First-principles data

H-saturated Si(111) (one H bonded to each top Si atom) after 10.4 H per nm² has been adsorbed, removal of one surface atom as SiH2(g), 1.15 nm² slab cell; rev-vdW-DF2//r²SCAN+rVV10 (remark: not checked against measurements; a rebuilt layer, which a real surface needn't reach; an upper bound); removal energy (at the easiest site found, with any ligands taken from the surface) 4.49 eV
clean Al(110) surface after uptake of 1.1 N atoms/nm², removal of one surface atom as Al(g), 0.90 nm² slab cell; r²SCAN+rVV10 (remark: not checked against measurements; an upper bound); removal energy (at the easiest site found, with any ligands taken from the surface) 3.74 eV
rearranged form of amorphous Ta2O5 with OH, after adsorbing 4.7 HF per nm², removal of one surface atom as TaF5(g), 1.27 nm² cell; rev-vdW-DF2//r²SCAN+rVV10 (remark: not checked against measurements; a rebuilt layer, which a real surface needn't reach; an upper bound; one patch of a glass that a learned potential made); removal energy (at the easiest site found, with any ligands taken from the surface) 4.25 eV
clean Pt(111) surface after uptake of 7.5 I atoms/nm², removal of one surface atom as PtI(g), 0.80 nm² slab cell; RPBE//r²SCAN+rVV10 (remark: not checked against measurements; a rebuilt layer, which a real surface needn't reach; an upper bound); removal energy (at the easiest site found, with any ligands taken from the surface) 3.44 eV
4H-SiC(0001), with one H on each top Si atom, after adsorbing 6.1 HCl per nm², removal of one surface atom as CCl4(g), 0.98 nm² slab cell; RPBE//r²SCAN+rVV10 (remark: not checked against measurements; a rebuilt layer, which a real surface needn't reach; an upper bound; on the hexagonally stacked one of this polytype's two terraces); removal energy (at the easiest site found, with any ligands taken from the surface) 6.48 eV
rearranged form of amorphous Si3N4 with NH2 and NH, after adsorbing 5.2 HCl per nm², removal of one surface atom as SiCl4(g), 1.16 nm² cell; RPBE//r²SCAN+rVV10 (remark: not checked against measurements; a rebuilt layer, which a real surface needn't reach; an upper bound; one patch of a glass that a learned potential made); removal energy (at the easiest site found, with any ligands taken from the surface) 2.35 eV
clean Cu(110) surface after uptake of 1.4 N atoms/nm², removal of one surface atom as Cu(g), 0.72 nm² slab cell; r²SCAN+rVV10 (remark: not checked against measurements; an upper bound); removal energy (at the easiest site found, with any ligands taken from the surface) 4.61 eV
rearranged form of fluorinated rutile TiO2(110), with terminal F and bridging F, after replacing 0.9 O per nm² by 2 F each, removal of one surface atom as TiF4(g), 1.15 nm² slab cell; HSE06//r²SCAN+rVV10 (remark: not checked against measurements; an upper bound; sensitive to the slab's thickness); removal energy (at the easiest site found, with any ligands taken from the surface) 1.92 eV
surface formed by adsorbing H atoms on bare amorphous InGaZnO4 at an areal density of 5.2 nm⁻², removal of one surface atom as H2O(g), 1.16 nm² slab cell; r²SCAN+rVV10 (remark: not checked against measurements; a rebuilt layer, which a real surface needn't reach; an upper bound; one patch of a glass that a learned potential made); removal energy (at the easiest site found, with any ligands taken from the surface) 1.83 eV
OH-covered am-Al2O3 in a rearranged geometry, with 5.4 × 10¹⁴ OH/cm² replaced by F, removal of one surface atom as AlF3(g), 1.11 nm² slab cell; r²SCAN+rVV10 (remark: not checked against measurements; a rebuilt layer, which a real surface needn't reach; an upper bound; one patch of a glass that a learned potential made); removal energy (at the easiest site found, with any ligands taken from the surface) 4.05 eV
reconstructed hydroxylated hexagonal La2O3(0001) (OH-terminated) with 10.0 OH/nm² replaced by Cl, removal of one surface atom as LaCl3(g), 1.20 nm² slab cell; rev-vdW-DF2//r²SCAN+rVV10 (remark: not checked against measurements; a rebuilt layer, which a real surface needn't reach; an upper bound); removal energy (at the easiest site found, with any ligands taken from the surface) 4.75 eV
restructured a-SiO2 terminated by free OH after adsorption of 5.5 HF molecules per nm², removal of one surface atom as SiF4(g), 1.45 nm² slab cell; HSE06//r²SCAN+rVV10 (remark: not checked against measurements; a rebuilt layer, which a real surface needn't reach; an upper bound; one patch of a glass that a learned potential made); removal energy (at the easiest site found, with any ligands taken from the surface) 0.40 eV
initially bare InP(110), after adsorbing 10.9 Cl per nm², removal of one surface atom as InCl2(g), 1.47 nm² cell; HSE06//r²SCAN+rVV10 (remark: not checked against measurements; a rebuilt layer, which a real surface needn't reach; an upper bound); removal energy (at the easiest site found, with any ligands taken from the surface) 2.41 eV
Si0.5Ge0.5(100)(2×1) with one Cl per dimer atom, after Cl-to-F exchange of 4.9 Cl/nm², removal of one surface atom as SiF4(g), 1.23 nm² slab cell; HSE06//r²SCAN+rVV10 (remark: not checked against measurements; a rebuilt layer, which a real surface needn't reach; an upper bound; one random arrangement of the alloy); removal energy (at the easiest site found, with any ligands taken from the surface) 1.36 eV
germanium (100) surface, initially bare with p(2×2) buckled dimers, with 12.5 × 10¹⁴ Br atoms/cm² adsorbed, removal of one surface atom as GeBr4(g), 1.28 nm² slab cell; rev-vdW-DF2//r²SCAN+rVV10 (remark: not checked against measurements; a rebuilt layer, which a real surface needn't reach; an upper bound); removal energy (at the easiest site found, with any ligands taken from the surface) 1.69 eV
initially clean m-HfO2(-111) with an adsorbed HF density of 6.9 × 10¹⁴ cm⁻², removal of one surface atom as HfF4(g), 1.31 nm² slab cell; r²SCAN+rVV10 (remark: not checked against measurements; a rebuilt layer, which a real surface needn't reach; an upper bound); removal energy (at the easiest site found, with any ligands taken from the surface) 7.00 eV
initially bare AlN(10-10) with 4.3 N per nm² removed and 3 Br put in place of each, removal of one surface atom as AlBr3(g), 0.93 nm² slab cell; rev-vdW-DF2//r²SCAN+rVV10 (remark: not checked against measurements; a rebuilt layer, which a real surface needn't reach; an upper bound); removal energy (at the easiest site found, with any ligands taken from the surface) 0.54 eV